Calculated properties

r²SCAN gives an O atom (bonded to 3 In and 1 Zn; 3.79 Å from the defect) at an O vacancy holding one H (charge -1; as H on metal; the missing O was bonded to 2 In, 1 Ga and 1 Zn; nearest metals Zn at 1.8 Å, In at 1.8 Å, Zn at 2.5 Å, In at 2.7 Å and In at 3.5 Å) in amorphous In-Ga-Zn-O (In:Ga:Zn = 4:1:1) (remark: not checked against measurements; a learned potential made the glass; it may ionize in a larger cell; metals trap two of the electrons, and in HSE06 such forms are almost never as stable as charge +1; without the cell's charged background, about 0.2 eV higher per unit of positive charge; with the core hole its sign may differ) an initial-state ΔBE(O 1s) vs. the O mean in the defect-free film of -0.16 eV and an initial-state O 1s core-level binding energy shift relative to the same atom in the defect-free structure of 0.01 eV. rev-vdW-DF2//r2SCAN+rVV10 gives an initially adsorbate-free β-Si3N4(0001) surface in a rearranged configuration, with N atoms replaced at an areal density of 0.7 nm⁻², each by 3 Cl (1.50 nm² surface cell) (remark: a rebuilt layer, which a real surface needn't reach) a change in the vacuum level from the unmodified surface, with potentials aligned deep in the slab of 0.15 eV. HSE06//r2SCAN+rVV10 gives the removal of one surface atom as H2O(g) on initially bare amorphous InGaZnO4, after adsorbing 1.7 HF per nm² (1.16 nm² cell) (remark: not checked against measurements; a rebuilt layer, which a real surface needn't reach; an upper bound; one patch of a glass that a learned potential made) a lowest-energy removal cost among the sites examined, any ligands taken off the surface of 2.72 eV. r2SCAN+rVV10 gives Pt(MeCp)Me3 adsorbed on bare RuAl(110) (associative (non-dissociative) adsorption at 1.00 nm⁻²) (remark: this method missed its lab check; partly dissociated, with a bond stretched by over 18%; at best metastable, as a reacted form is lower in r2SCAN+rVV10) an energy of adsorption, negative when adsorption is favorable of -2.53 eV. r²SCAN predicts that an O atom (bonded to 2 In, 1 Ga and 1 Zn at 1.90 to 2.41 Å) in amorphous In-Ga-Zn-O (In:Ga:Zn = 3:1:2) (quenched sample no. 1, free of defects) (remark: such values missed their lab check; a learned potential made the glass) has a C_Q (e²qQ/h) of ¹⁷O of 3.54 MHz and an asymmetry ηQ of the quadrupole coupling tensor of 0.57. HSE06 (partly with r2SCAN force constants) + T-matrix and Boltzmann transport predicts that interstitial C in diamond cubic Si in Fd-3m (neutral, 1e20 defects/cm³) (remark: the same calculation in r2SCAN missed its lab check; rough, as its electronic state depends on the k-points; rough, as an atom is too loosely held to be harmonic) has a drop in κ_lat at T = 300 K of 61 % and an additional thermal resistivity at 300 K of 8.8 m K/kW. ωB97M-V//ωB97X-D3(BJ) predicts that the gas-phase reaction Sr(OH)2⁻ → Sr(OH)⁻ + OH (remark: not checked against measurements) has a D(0 K) of 4.02 eV. B3LYP-D4/C-PCM gives aqueous Si–N cleavage of the Si(OH)3-N(SiH3)2 cluster model of SiN_x with water as the reactant and H3PO4 as the promoter (3 additional explicit water molecules, 1 M etchant, associative mechanism) (remark: this method missed its lab check; ωB97M-V's Si-N barriers are far below those from measured etch rates) a free-energy increase ΔG at 25 °C between the two states identified by ωB97M-V as setting the barrier of 66.4 kJ mol⁻¹. r²SCAN gives the (20-25)[1-210] symmetric tilt grain boundary in hcp Zr (remark: not checked against measurements; r2SCAN puts another bulk phase lower; the work of separation may be too high; may depend on the cell's size) a work of separation (W_sep) of 3.17 J/m2. HSE06 on r2SCAN geometries gives a Ga atom (neighbours O at 1.89, 1.91, 1.92, 1.95 and 1.96 Å; nearest metal Ga at 2.93 Å; 4.8 Å from the defect) at an O vacancy (charge +1; the missing O was bonded to 1 In and 3 Ga; nearest metals Ga at 1.8 Å, Ga at 1.8 Å, Ga at 2.3 Å, In at 2.8 Å and Ga at 3.1 Å) in a-InGaO (In:Ga = 1:2) (remark: not checked against measurements; a learned potential made the glass; this method's Ga and In couplings were 30 to 70% too small in two measured radicals; the isotropic part lacks core polarization; this form is never the stable one in HSE06) a ⁶⁹Ga Fermi-contact hyperfine constant of 41.8 MHz, a ⁶⁹Ga hyperfine tensor eigenvalue closest to zero of 39.8 MHz, a gallium-69 principal hyperfine parameter A of intermediate magnitude of 40.0 MHz and a largest-magnitude principal value of the ⁶⁹Ga hyperfine tensor of 45.6 MHz. rev-vdW-DF2//r2SCAN+rVV10 predicts that a full inhibitor layer of hexafluoroacetylacetone (enol) (bound by Hhfac + OH* → C5HO2F6* + H2O) on amorphous SiO2 with 4.1 OH per nm² (1.45 nm² cell, 2.8 molecules per nm²) (remark: r2SCAN+rVV10 missed its lab check on layers' densities and losses; one patch of a glass that a learned potential made; the full layer is unfavourable at 200 °C and 100 Pa; the slab has a lower form; this layer may not form) has an average reaction energy per molecule of 0.36 eV and a ΔEr of re-attaching the weakest-held molecule of 0.60 eV. r2SCAN+rVV10 predicts that the reaction MoO2Cl2 → MoO2Cl* + Cl* (dissociative adsorption) on InAs(110) surface, no adsorbates or surface termination groups (1.57 nm² surface cell) has a zero-point energy correction to the activation energy from the adsorbed state of 0.00 eV, a ΔE_ZPE of the TS with respect to the separated reactants of 0.00 eV, a ZPE(adsorbed state before reaction) − ZPE(separated reactants) of 0.01 eV and a zero-point energy correction to the reaction energy from the separated reactants to the product of 0.00 eV. ωB97X-D3(BJ) gives gaseous MgH(NH2) (name: amidohydridomagnesium) a stockholder (Hirshfeld) charge on Mg of 0.60 e, a Hirshfeld charge of the lone H atom attached to the central Mg atom of -0.25 e and a q_Hirshfeld(NH2 ligand) of -0.35 e. RPBE on rescaled r2SCAN geometries gives a free-standing (111) slab, 1.11 nm thick, of Ir in Fm-3m (thickness of 5 atomic planes) a Fermi-level DOS per atom of 1.18 states/(eV atom). rev-vdW-DF2 predicts that CH2N adsorbed on Ru(10-15) has a nearest-neighbour C_ads–Ru_surf distance of 2.19 Å, a nearest-neighbour N_ads–Ru_surf distance of 2.02 Å, a longest C-H bond length in the adsorbate of 1.15 Å and a C-N bond length of the adsorbed species of 1.43 Å. HSE06//r2SCAN+rVV10 predicts that the reaction HF(g) → HF(surface, split or whole) on bixbyite-type Y2O3(111) with 0.5 HF per nm² adsorbed on the clean surface (1.94 nm² surface cell) (remark: not checked against measurements) has a mean reaction energy between zero coverage and this coverage of -2.79 eV. DD-r2SCAN gives an Al vacancy in alpha-Al2O3 (energetically preferred configuration in each charge state) (remark: not checked against measurements) a trap level Et − Ev (2−/3−) of 2.98 eV, a pressure coefficient of ε(-2/-3) − EV of 7 meV/GPa and a ∂(E_CBM − ε(-2/-3))/∂P of 43 meV/GPa. r2SCAN+rVV10 predicts that Ta_3/WC(0001)-W (clean surface, W-terminated) (lowest-energy isomer identified, without surface reaction) (remark: this method missed its lab check) has a per-atom dissociation energy of the supported cluster into isolated adatoms of 0.54 eV, an adatom detachment energy (one atom, final state an isolated adatom) of 1.10 eV, an E_form per atom (vs. bulk metal) of 1.11 eV and an Eb = (E_slab + n E_atom − E_cluster/slab)/n of 7.20 eV. scalar-relativistic r2SCAN gives a neutral Ag atom interacting with a neutral Bi atom in vacuum (collision: head-on, energy: CM frame, electronic state: lowest found) (remark: not checked against measurements) a distance of closest approach at 300 eV of 1.025 Å, a distance of closest approach at 1000 eV of 0.768 Å and a distance of closest approach at 3000 eV of 0.564 Å. DD-PBE0 gives one F atom replacing one O atom in amorphous In-Ga-Zn oxide (In:Ga:Zn atomic ratio 2:1:2) (O site, defect-free cell: d(O–Ga) = 1.94 Å, d(O–Zn) = 1.98, 1.99 Å, d(O–In) = 2.22 Å) (remark: a learned potential made the glass; not checked against measurements; one site in one model) a trap depth Ec − Et (+/−) of -0.79 eV. r²SCAN gives the (111) fcc Al / (110) C11b MoSi2 heterojunction (stacking from bottom to top, 7:3 coincidence cell, strain ≤ 2.5%, close-packed rows rotated by 19° from one crystal to the next) (remark: this method missed its lab check; an idealized interface) an interfacial work of adhesion, MoSi2 overlayer on Al of 2.29 J/m2. transition-state theory on HSE06-D3(BJ)//r2SCAN+rVV10 predicts that the reaction MoCl5 → MoCl4* + Cl* at a full inhibitor layer of acetic acid (bound by AcOH + OH* → C2H3O2* + H2O; 4.1 per nm²), less one molecule per cell, on a-TiO2 (4.1 OH/nm²) (supercell area 1.46 nm², p_gas = 10 Pa) (remark: not checked against measurements; one patch of a glass that a learned potential made; the product can fall back, so it assumes a further step that takes 1 s; with estimated vibrations) has a log10 of the net rate per site in s⁻¹ at 250 °C, for this reaction in the absence of competing ones of -6.8, a log10 of the net rate per site in s⁻¹ at 400 °C, for this reaction in the absence of competing ones of -8.4 and a log10 of the net rate per site in s⁻¹ at 550 °C, for this reaction in the absence of competing ones of -9.4. r2SCAN+rVV10 gives a single Mo atom adsorbed on a pseudomorphic Co bilayer on Cu(111) (remark: this method missed its lab check on metal adatoms; the added element's arrangement is assumed) an adsorption energy relative to the free atom (negative = bound) of -3.348 eV. r²SCAN gives an O atom (bonded to 4 In at 2.05 to 2.32 Å) in amorphous In-Ga-Zn-O (In:Ga:Zn = 3:1:1) (quenched sample no. 1, free of defects) (remark: such values missed their lab check; a learned potential made the glass) a C_Q (e²qQ/h) of ¹⁷O of 1.25 MHz and an asymmetry ηQ of the quadrupole coupling tensor of 0.43. r2SCAN-D4//PBE0-D3(BJ) gives the gas-phase reaction ZnH(OH) → ZnH + OH (remark: not checked against measurements) a bond dissociation enthalpy, ΔH_298 of 417.8 kJ mol⁻¹. ωB97M-V/C-PCM//B3LYP-D4 gives the wet chemical oxidation of the Si-Si bond in silicon (cluster model SiH2(OH)-SiH2OH) by aqueous HO2⁻ (1 M etchant, +3 explicit H2O, multi-step oxidation) (remark: this method missed its lab check; the change with temperature is unreliable) a log10 of the pseudo-first-order Eyring rate constant per bond in s⁻¹ at 80 °C and 1 mol/L etchant of 8.0. RPBE//rev-vdW-DF2 predicts that Al(CH3CH(CH2)CH3)2(ad) + IrCl(CO)3(ad) → Al(CH3CH(CH2)CH3)2Cl(ad) + Ir(CO)3(ad) on IrAl(110) (Al/Ir-terminated) (remark: this method puts whole depositions too far uphill; an adsorbate has partly split) has a ΔE of reaction with adsorbates at infinite separation of -0.80 eV. PBE0-D3(BJ)//ωB97X-D3(BJ) predicts that the gas-phase dissociative ionization e⁻ + IrMeF → IrMe⁺ + F + 2 e⁻ (remark: not checked against measurements; a ground state's spin is unsure) has a thermochemical threshold Eth(0 K) of 12.24 eV. r2SCAN+rVV10 gives Gd–Ge co-doped polar o-phase ZrO2 (Pca2_1) with Gd on 6.25% and Ge on 3.12% of cation sites, compensated by vacancies on 1.56% of O sites (fully relaxed Zr29Gd2GeO63 supercell, one special quasi-random structure) (remark: not checked against measurements) an ε∞ (mean) of 4.95. ωB97M-V/C-PCM//B3LYP-D4 gives the aqueous oxidation of the Si-H bond of Si(SiH3)3-H (a cluster model of silicon) by H2O2 with HF (3 extra waters included explicitly, relative to the preassociated etchant at 1 M, single-step oxidation path) (remark: this method missed its lab check; probably too high, as this functional overestimates saddles with a long O-O bond) an activation free energy ΔG‡ with respect to the isolated reactants for Si–H/O–O cleavage and Si–O/H–O formation with 4 H transferred at 25 °C of 168.7 kJ mol⁻¹. r²SCAN gives the [11-2] symmetric tilt boundary Σ83 (735) in face-centred cubic aluminum (remark: not checked against measurements) a Griffith work of fracture to the crystal's plain, relaxed surfaces of 1.47 J/m2 and a W_sep (perfect crystal, cleaved on the boundary planes) of 2.14 J/m2. r2SCAN-D4//ωB97X-D3(BJ) gives an intermediate of the gas-phase reaction Hf(N(CH3)2)3Cp + SiH(NH2)3 → HfH(N(CH3)2)2Cp + Si(NH2)3(N(CH3)2) (singlet, with both the old and the new bonds; second reactant: a molecular model of a hydride on nitride; surface modeled: silicon nitride) (remark: not checked against measurements) a H − H(separated reactants) at 298 K of -18.1 kJ mol⁻¹.